ZrNbAl6 [C2/m] was studied in HISS, where its theoretical bandgap energy equals 0.00 eV. hexagonal ZnRbP [P-6m2, no. 187] was studied in MACE-MPA-0+D3(BJ) (machine-learned potential), where its bulk modulus K equals 39 GPa. Within DFT-HSE06, orthorhombic WNb2ZrP4 [Pmm2, no. 25] is found to have a ΔEf of -1.04 eV atom⁻¹. Within r2SCAN+D4, La2AlTe [Cmcm] is found to have an average volume per atom of 32.2 Å³/atom. cubic cadmium dibromide (CdBr2) [Fm-3m, no. 225] was studied in PET-MAD-S 1.6+D3(BJ) (machine-learned potential), where its average volume per atom equals 27.2 Å³/atom. Within MACE-MPA-0 (machine-learned potential), monoclinic AgKCsSb [P2_1/m, no. 11] (-1.2% biaxial strain in the (001) plane) is found to have a lowest optical phonon frequency at Γ (imaginary shown as negative) of 37.89 cm^-1. Within DFT-r2SCAN, monoclinic AlNbO4 [C2/m] (+2% biaxial strain in the (001) plane) is found to have a theoretical lowest direct bandgap of 4.198 eV. Within SCAN+rVV10, rhombohedral RhAg2RbF6 [R-3, no. 148] is found to have an electron effective mass m* of 0.57 m0. tetragonal AgBS2 [I-42d, no. 122] was studied in DFT-PBEsol, where its Debye temperature from elastic constants equals 303.7 K. Within MS1, trigonal WSnBaO6 [P312, no. 149] is found to have an electron effective mass m* of 0.71 m0. Within DFT (LDA), tetragonal SnRhSc2 [P4/mmm, no. 123] is found to have a N(E) within ~0.2 eV of EF of 0.549 states/eV per atom and a Fermi-surface average of vF of 4.024 10⁵ m/s. tetragonal CoZn2MnSe4 [P-42m, no. 111] (-0.75% uniaxial strain along [001]) was studied in AM05, where its theoretical bandgap energy equals 0.00 eV. tetragonal CuMo [P4/mmm, no. 123] was studied in PET-OMAD-S (machine-learned potential), where its lowest optical phonon frequency at Γ (imaginary shown as negative) equals 154.2 cm^-1. Within DFT-PBEsol, trigonal Zn5MgO6 [P-3m1, no. 164] (at 12 GPa) is found to have a lowest optical phonon frequency at Γ (imaginary shown as negative) of 76.08 cm^-1, a mean electronic dielectric constant ε∞ of 4.791, a zero-frequency electronic refractive index (directional average) of 2.189 and an optical anisotropy Δn (ne − no) of -0.023. Within r2SCAN+rVV10, orthorhombic ZnNi2CaSr [Imm2, no. 44] is found to have a ΔEf of -0.11 eV atom⁻¹. Within HSE12s, monoclinic SnZrCa2N4 [P2/m, no. 10] (at 2 GPa) is found to have a theoretical lowest direct bandgap of 2.394 eV.